A surface Mo atom (bonded to 2 O and 10 Mo, and to F of the adsorbate; 1.1 Å below the adsorbate-free surface's top heavy atom) beside reacted SiF4 (split into F3Si (on O) and F (on Mo)) on half-monolayer (2×1) phase of O in triply coordinated sites on Mo(110) (surface coverage 0.89 nm⁻²) was studied in r2SCAN ΔSCF on r2SCAN+rVV10 geometries (remark: its lab check passed, but had no case like this; other products may be lower), where its core-level Mo 3d5/2 binding energy (from the Fermi level, calibrated to one measured line) equals 228.36 eV, its core-level Mo 3d5/2 binding-energy shift (relative to the substrate's own line) equals 0.47 eV, its initial-state part of the Mo 3d5/2 shift (relative to the substrate's own line) equals 0.59 eV and its final-state (screening) part of the Mo 3d5/2 shift (relative to the substrate's own line) equals -0.12 eV.
A Mo atom (in Cl3HMoO; bonded to O and 3 Cl, and to O of the surface) of the adsorbed product of the step O-MoCl4* + H2O → O-MoCl3(OH)* + HCl (earlier: MoCl5 binds at O-H and loses Cl as HCl) on hydroxylated α-Al2O3(0001), with 15.3 bridging OH per nm² (coverage 0.73 per nm²) was studied in PBEsol ΔSCF on r2SCAN+rVV10 geometries (remark: its lab check passed, but had no case like this; its calibration, in a metal, may not carry over; the product may have lower forms; less sure, as electrons probably drifted into a level that the hole pulls down; about the mean of a spin-split line; functionals disagree widely; less sure for a transition metal in a compound), where its core-level Mo 3d5/2 binding energy (from the vacuum level of the adsorbate-free surface, calibrated to one measured line) equals 235.49 eV.
Within HSE06 ΔSCF on r2SCAN+rVV10 geometries, a Mo atom (in ClMoO2; bonded to 2 O and Cl, and to 3 O of the surface) of the adsorbed product of the step O-H* + MoO2Cl2 → O-MoO2Cl* + HCl on MgO(111) (hydroxylated, bridging OH: 13.1 nm⁻²) (surface coverage 1.09 nm⁻²) (remark: its lab check passed, but had no case like this; its calibration, in a metal, may not carry over; the product may have lower forms; less sure, as electrons probably drifted into a level that the hole pulls down; functionals disagree widely; less sure for a transition metal in a compound) is found to have a core-level Mo 3d5/2 binding energy (from the vacuum level of the adsorbate-free surface, calibrated to one measured line) of 235.60 eV.
A Mo atom (bonded to 6 F, and to Ni of the surface) of intact adsorbed MoF6 on bare NiAl(110) (coverage 1.08 per nm²) was studied in PBEsol ΔSCF on r2SCAN+rVV10 geometries (remark: its lab check passed, but had no case like this; partly dissociated, with a bond stretched by over 18%; its calibration, in a metal, may not carry over; about the mean of a spin-split line; less sure for a transition metal in a compound), where its core-level Mo 3d5/2 binding energy (from the Fermi level, calibrated to one measured line) equals 229.95 eV.